We ran PBEsol on a substitutional Co impurity at the Si site in 3C-SiC (uncharged, spin magnetic moment 1 μB) (remark: rough, as its spin state depends on the k-points; rough, as an atom is too loosely held to be harmonic) and found that its Co–C bond-stretching stiffness for each of the 4 C atoms closest to Co is 8.1 eV/Å².